1. Lu2N (lutetium nitride) (R-3m, rhombohedral): optB88-vdW (remark: doubtful: it includes the strain energy of another functional's geometry) energy of formation -1.41 eV per atom
2. Mn-Fe-Pt compound MnFe2Pt (R-3m, rhombohedral): optB88-vdW (remark: not the ground state; doubtful: it includes the strain energy of another functional's geometry) energy of formation 0.13 eV per atom
3. Ta2V2Si4SbP3 (I4mm): SevenNet-0 (machine-learned potential) energy of formation -0.43 eV per atom
4. LiOsCl6 (P-1): PET-OMat-S (machine-learned potential) energy of formation -0.94 eV per atom
5. Hf-Nb-Bi compound Hf2NbBi (P4/mmm, tetragonal): SCAN+rVV10 energy of formation -0.21 eV per atom
6. LiFeI4 (lithium iron iodide) (I-4, tetragonal): HSE06 (remark: not the ground state) energy of formation -0.84 eV per atom
7. RbNa2SbSeS3 (Cm, monoclinic): r2SCAN+SOC energy of formation -1.00 eV per atom
8. GaAlNP (R3m, rhombohedral): r²SCAN energy of formation -0.52 eV per atom
9. NaTlS2 (sodium thallium sulfide) (P-6m2, hexagonal): PBEsol+D3(BJ) energy of formation -0.54 eV per atom
10. ZrTi2Pd3Si3 (P3m1): LDA (remark: doubtful: it includes the strain energy of another functional's geometry) energy of formation -0.75 eV per atom
11. ordered Mo0.5W0.5O3 (P4/n, tetragonal): r2SCAN+rVV10 energy of formation -2.19 eV per atom
12. AgGePSe (R3m): r²SCAN energy of formation -0.06 eV per atom
13. Ca2ScNbO6 (calcium scandium niobium oxide) (Fm-3m, cubic): BEEF-vdW energy of formation -3.10 eV per atom
14. Sr-Au-Al compound Sr2AuAl7 (P-4m2, tetragonal): SCAN energy of formation -0.42 eV per atom
15. TiPdNiAu (I-4m2): optPBE-vdW (remark: doubtful: it includes the strain energy of another functional's geometry) energy of formation -0.45 eV per atom
16. Mg3CdHg2Se2Te4 (P1, triclinic): r2SCAN+D3(BJ) energy of formation -0.75 eV per atom
17. NiAs-type CoS (P63/mmc): SevenNet-0 (machine-learned potential) energy of formation -0.31 eV per atom [expt.: formation enthalpy -20.2 kcal/mol, or -0.438 eV/atom (298 K)]
18. Hf3Se4Te2 (C2/m): optB88-vdW energy of formation -1.24 eV per atom
19. MgZrF6 (Fm-3m): r²SCAN energy of formation -3.97 eV per atom
20. Cu-Au-In compound Cu2AuIn (P4/mmm, tetragonal): LDA energy of formation -0.07 eV per atom
21. MnNb (Pm-3m): RPA@r2SCAN energy of formation -0.15 eV per atom
22. Sc3In2N5 (I4/mmm): LDA energy of formation -1.36 eV per atom
23. AgCuCdSnSeS3 (P1, triclinic): PBEsol energy of formation -0.37 eV per atom
24. CdHgZn4Se6 (cadmium mercury zinc selenide) (P3m1, trigonal): PET-OMat-S+D3(BJ) (machine-learned potential) energy of formation -0.53 eV per atom
25. SrSn2S3 (strontium tin sulfide) (I4/mmm, tetragonal): PET-OMAD-S (machine-learned potential) energy of formation -1.04 eV per atom
26. In3AlP2N2 (Pmm2, orthorhombic): PET-MAD-S 1.6 (machine-learned potential) energy of formation -0.29 eV per atom
27. Sr2Cd2SiGe (P4mm): r²SCAN energy of formation -0.46 eV per atom
28. Sc3In2YN6 (scandium indium yttrium nitride) (Amm2, orthorhombic): SevenNet-l3i5 (machine-learned potential) energy of formation -1.13 eV per atom
29. Sc2Co2MnFeGe4 (C222, orthorhombic): PBEsol (remark: not the ground state) energy of formation -0.50 eV per atom
30. PbCdSn2Se4 (lead cadmium tin selenide) (P2/m, monoclinic): WC energy of formation -0.46 eV per atom
31. LiZrPtGa (F-43m): PBEsol energy of formation -0.87 eV per atom
32. Rb4Sn3GeSb2Bi2 (Cm, monoclinic): HSE06 energy of formation -0.30 eV per atom